formula, space group, case, theory, remark, result
rutile titania, "P4₂/mnm, tetragonal", "Ir_Ti defect, charge +2, spin 3/2, about D2h symmetry, nucleus: O with 3 Ti at 1.93 to 2.00 Å, 4.56 Å from the atom with the most spin, mean of 8 alike", r²SCAN on HSE06 geometries, "the sign means little, as η is near 1", ¹⁷O quadrupole coupling constant -1.20 MHz
ordered Mg₀.₅Zn₀.₅Se, "P4̄m2, tetragonal", "Bi_Mg defect, an ordered alloy", r²SCAN+rVV10, this charge state isn't settled, bismuth Bader net charge at a total defect charge of +2 1.11 e
initially clean Rh(111) after adsorption of 1.3 S atoms per nm², -, 0.75 nm² cell, rev-vdW-DF2//r²SCAN+rVV10, r2SCAN+rVV10 missed its lab check on level shifts; r2SCAN+rVV10's magnetism here may be an artefact, work function (WF) 5.42 eV; work function change upon surface modification -0.03 eV
prereaction complex for gas-phase formation of Cu(NH₂)₂I from CuI and N₂H₄ by oxidative addition (OA), -, singlet, PW6B95-D3(BJ)//ωB97X-D3(BJ), not checked against measurements, enthalpy at 298 K with respect to the infinitely separated reactants -138.5 kJ mol⁻¹
sublimation 1/4 Na4(C8H6F6NO)4(s) → NaC8F6H6NO(g) (C8H6F6NO has SMILES C=CCN=C(C=C([O-])C(F)(F)F)C(F)(F)F), -, "molecular crystal, space group P21/c, 4 formula units per primitive cell, an ordered model of a disordered crystal", PBE0-D4//rev-vdW-DF2, the same calculation in rev-vdW-DF2 missed its lab check on differences between like compounds, "vibrationless sublimation energy Δ_subE at 0 K 148.6 kJ mol⁻¹; latent heat of sublimation at 298 K, estimated by subtracting 2RT from the static energy 143.6 kJ mol⁻¹"
near-interface Si vacancy in Al₂O₃/Si(001), -, "0.4 Å into the Si from interface 2, the lower (001) face of Si against Al2O3, at a site bonded to 2 O + 2 Si, Fermi level at the VBM of Si, against Si", DFT-HSE06, one site in one model; includes a wider rearrangement of the stack; its rebonding leaves an atom further out short of a bond; not converged with the cell's size; not checked against measurements, "ΔE_f, charge state +2 3.74 eV"
precursor complex in the gas-phase ligand metathesis of SnH₃Cl with AlH₃ giving SnH₄ and AlH₂Cl, -, singlet, ωB97X-D3(BJ), -, d(Al–Cl) for the bond formed by the reaction 2.43 Å; Mayer bond order for the aluminum–chlorine bond established in the course of the reaction 0.43
clean (101̄0) surface of GaN, -, "O atom (in C6O5W; bonded to C; 5.2 Å above the adsorbate-free surface's top heavy atom) of reacted W(CO)6 (split into C6O5W (on Ga and N) and O (on Ga)), coverage 1.01 per nm²", r²SCAN on r²SCAN+rVV10 geometries, "other products may be lower; less sure, as electrons probably drifted into a level that the hole pulls down", "atoms-in-molecules (AIM) charge on O with the core vacancy present and its charge counted -0.67 e; screening electrons gained by the adsorbate with the core hole (Bader count, which overstates charge transfer) 0.39"
amorphous In-Ga-Zn oxide (In:Ga:Zn = 10:1:1), -, "In atom (bonded to 6 O; 3.06 Å from the defect) at interstitial H (charge -1; as a hydroxyl; nearest metals In at 2.7 Å, In at 2.8 Å, In at 2.8 Å, In at 3.0 Å and In at 3.0 Å)", DFT-r2SCAN, "not checked against measurements; a learned potential made the glass; metals trap two of the electrons, and in HSE06 such forms are almost never as stable as charge +1; includes a lasting rearrangement of the glass; without the cell's charged background, about 0.2 eV higher per unit of positive charge; with the core hole its sign may differ", "In 1s binding energy shift without final-state effects, relative to the In average in the defect-free film -0.39 eV; defect-induced initial-state shift in the In 1s binding energy of the same atom 0.07 eV"
the reaction HCOOH* → HCO* + OH* on Mo(321) precovered with 3.0 (CH3)3CN per nm², -, 1.67 nm² cell, r²SCAN+rVV10//rev-vdW-DF2, "the same calculation in rev-vdW-DF2 missed its lab check on clean surfaces' barriers; the layer has a lower arrangement that the search missed; counts from the reactant's rearranged layer; the top may be too high, as its layer is in a higher form than the reactant's; the search may have missed a lower arrangement of the layer; the clean surface's cell may differ in width", "TS energy shift, covered minus clean surface, gas-referenced 0.52 eV"
rutile-type TiO₂ with 1 Gd and 1 Ta substituted on the Ti sublattice per 16-formula-unit cell, -, "lowest arrangement found, stress-free, space group Cm", DFT-PBEsol, not checked against measurements; the rutile cell can't hold a distortion that may lower it, "lowest optical phonon frequency at q = 0 (48-atom cell, no non-analytic correction) 39 cm^-1; ω_max(Γ) (optical modes, 48-atom cell, no LO-TO splitting) 820 cm^-1"
(0001) surface of β-Si₃N₄ terminated by OH (6.0 nm⁻²) and NH (6.0 nm⁻²), -, "etch step (*N)2(*NH)Si(OH) + H2O(g) + H2O(g) → (*N)2Si(OH)2···*NH2 + H2O(g) (H2O adding across the Si-N back bond (to *NH), with a second H2O as the proton's relay), 1.50 nm² cell", HSE06-D3(BJ)//r²SCAN+rVV10, "not checked against measurements; the surface is metastable, as it has a lower form", "E_coads (both molecules before reaction, negative when bound) -1.21 eV; overall reaction energy (isolated reactants to isolated products) 1.09 eV; energy of reaction for the most favourable site examined, with reactants and products at infinite separation 1.02 eV; reaction energy from separated reactants to adsorbed products 0.55 eV; desorption energy E_des of the volatile product 0.54 eV"
Pb2ZrTiO6, R3m, interstitial Cr, DFT-HSE06, a lower state may be missing; less sure for a partly filled d or f shell; a charge may not be stable; an unsure finite-size correction; the host's gap is unsure; this method missed its lab check, (4+/5+) defect level above the top of the valence band 0.02 eV; (4+/5+) defect level below the bottom of the conduction band 3.90 eV
titanium disilicide, "Cmcm, orthorhombic", "free-standing (010) nanofilm (thickness 1.58 nm), 11 atomic layers, both faces Si-terminated and cut 1.99 Å above the next Ti layer", PBEsol on rescaled r²SCAN geometries, -, N(E_F) 0.402 states/(eV atom)
HBr/Ge(100) at a coverage of 3.1 HBr per nm² (starting from the clean p(2×2) buckled-dimer surface), -, "recoil ejection of Br from the surface, kick along the outward normal to the Br atom, which has 1 Br-Ge bond to the surface and is outermost, 1.28 nm² cell at 0 K", DFT-r2SCAN, Bader's method divides the host's own bonds unreliably, pre-recoil average Bader net charge of the germanium atoms bonded to it 0.36 e
"indium zinc oxide (amorphous, 2 In per 1 Zn)", -, "O atom (bonded to 1 In and 2 Zn; 3.43 Å from the defect) at interstitial H (charge -1; as a hydroxyl; nearest metals Zn at 2.5 Å, Zn at 2.7 Å, In at 2.7 Å, In at 3.0 Å and In at 3.0 Å)", HSE06 on r²SCAN geometries, "such values missed their lab check; a learned potential made the glass; the structure isn't a minimum in HSE06; it may ionize in a larger cell; metals trap two of the electrons, and in HSE06 such forms are almost never as stable as charge +1; includes a lasting rearrangement of the glass", ¹⁷O quadrupole coupling constant (C_Q) -2.05 MHz